Calculated properties

With r2SCAN meta-GGA, we obtain for Sn_Ga point defect close to the interface of amorphous Al2O3 on amorphous InGa3Zn2O8 (distance from interface 1 into the amorphous InGa3Zn2O8: 0.7 Å) (remark: one site in one model; one charge is only metastable; the glass itself may hold the carrier; the same calculation in HSE06 missed its lab check) a +1/0 trap level above the valence band edge of amorphous InGa3Zn2O8 of 2.33 eV.

Calculations on a single oxygen vacancy flanked by 2 N that substitute for 2 O, near the interface of amorphous HfO2 on amorphous InGa3Zn2O8 (distance from interface 1 into the amorphous InGa3Zn2O8: 0.7 Å) with r2SCAN meta-GGA (remark: one site in one model; one charge is only metastable; the glass itself may hold the carrier; the same calculation in HSE06 missed its lab check) yield a -1/-2 trap level above the valence band edge of amorphous InGa3Zn2O8 of 1.92 eV.